crystal; theory; remark; log10 of the high-pressure-limit unimolecular rate constant k∞ in s⁻¹ at 200 °C; log10 of the high-pressure-limit unimolecular rate constant k∞ in s⁻¹ at 300 °C; log10 of the high-pressure-limit unimolecular rate constant k∞ in s⁻¹ at 400 °C
gas-phase reaction Sc(OMe)3 → ScH(OMe)2 + HCHO; transition-state theory on ωB97M(2)//PBE0-D3(BJ); "not checked against measurements; the saddle lies below the separated products"; -11.6; -6.4; -2.8
gas-phase reaction ZnH(SiH3) → Zn + SiH4; transition-state theory on ωB97M-V//PBE0-D3(BJ); "not checked against measurements; spin-contaminated"; -16.5; -11.2; -7.5
gas-phase reaction Hf(NHiPr)(NMe2)3 → HfH(NMe2)3 + HN=CMe2; transition-state theory on ωB97M-V//PBE0-D3(BJ); "not checked against measurements; the saddle lies below the separated products"; -3.6; -0.7; 1.3
gas-phase reaction Si(NHiPr)(OMe)3 → Si(NH2)(OMe)3 + propene; transition-state theory on ωB97M(2)//PBE0-D3(BJ); not checked against measurements; -20.7; -14.8; -10.6
gas-phase reaction SiMe3(StBu) → SiMe3(SH) + Me2C=CH2; transition-state theory on ωB97M(2)//PBE0-D3(BJ); not checked against measurements; -12.5; -7.8; -4.5
gas-phase reaction Hf(NMe2)3(NEtMe) → HfH(NMe2)3 + MeN=CHMe; transition-state theory on PBE0-D3(BJ); "not checked against measurements; the saddle lies below the separated products"; -5.9; -2.6; -0.2
gas-phase reaction NiHF → Ni + HF; transition-state theory on r2SCAN-D4//PBE0-D3(BJ); not checked against measurements; -5.9; -2.5; -0.1
gas-phase reaction GeH3(OtBu) → GeH3(OH) + Me2C=CH2; transition-state theory on ωB97M(2)//PBE0-D3(BJ); not checked against measurements; -13.0; -8.3; -5.0
gas-phase reaction InMe2(OiPr) → InHMe2 + Me2CO; transition-state theory on ωB97M(2)//PBE0-D3(BJ); not checked against measurements; 1.2; 3.3; 4.8
gas-phase reaction Mo(OMe)4 → MoH(OMe)3 + HCHO; transition-state theory on ωB97M(2)//PBE0-D3(BJ); "not checked against measurements; the saddle lies below the separated products; a ground state's spin is unsure; the products need a change of spin"; 3.0; 4.9; 6.2
gas-phase reaction SiH3(NHtBu) → SiH2 + tBuNH2; transition-state theory on PBE0-D3(BJ); "not checked against measurements; the saddle lies below the separated products"; -17.0; -11.7; -8.0
gas-phase reaction TaH(OMe)4 → Ta(OMe)3 + MeOH; transition-state theory on PBE0-D3(BJ); "not checked against measurements; the saddle lies below the separated products"; -12.0; -7.5; -4.3
the gas-phase reaction GaMe2(NHEt) → GaHMe2 + HN=CHMe; transition-state theory on ωB97M-V//PBE0-D3(BJ); not checked against measurements; -4.1; -1.1; 1.0
gas-phase reaction InH2(iBu) → InH3 + Me2C=CH2; transition-state theory on ωB97M-V//PBE0-D3(BJ); not checked against measurements; -1.6; 1.0; 2.8
gas-phase reaction GeCl3(NHEt) → GeHCl3 + HN=CHMe; transition-state theory on r2SCAN-D4//PBE0-D3(BJ); not checked against measurements; -16.1; -11.0; -7.4
gas-phase reaction AlH2(nPr) → AlH3 + propene; transition-state theory on PBE0-D3(BJ); "not checked against measurements; the saddle lies below the separated products"; 1.3; 3.3; 4.8
gas-phase reaction ZrCl3(NHEt) → ZrCl3(NH2) + C2H4; transition-state theory on PBE0-D3(BJ); not checked against measurements; -20.1; -14.2; -10.0
gas-phase reaction GeCl3(NEt2) → GeHCl3 + EtN=CHMe; transition-state theory on r2SCAN-D4//PBE0-D3(BJ); not checked against measurements; -14.9; -10.0; -6.5
the gas-phase reaction Zr(tBu)(NMe2)3 → ZrH(NMe2)3 + Me2C=CH2; transition-state theory on ωB97M-V//PBE0-D3(BJ); not checked against measurements; -1.3; 1.3; 3.1
gas-phase reaction Se(NEt2)2 → SeH(NEt2) + EtN=CHMe; transition-state theory on ωB97M(2)//PBE0-D3(BJ); not checked against measurements; -9.6; -5.6; -2.7
gas-phase reaction In(NHtBu)3 → In(NH2)(NHtBu)2 + Me2C=CH2; transition-state theory on CCSD(T)//PBE0-D3(BJ); not checked against measurements; -16.3; -11.2; -7.6
the gas-phase reaction GeH3(iPr) → GeH2 + C3H8; transition-state theory on ωB97M(2)//PBE0-D3(BJ); not checked against measurements; -14.7; -9.7; -6.2
gas-phase reaction Ta(NEtMe)5 → Ta(NHMe)(NEtMe)4 + C2H4; transition-state theory on PBE0-D3(BJ); not checked against measurements; -15.8; -10.7; -7.1
the gas-phase reaction P(tBu)3 → PH(tBu)2 + Me2C=CH2; transition-state theory on CCSD(T)//PBE0-D3(BJ); not checked against measurements; -17.0; -11.5; -7.6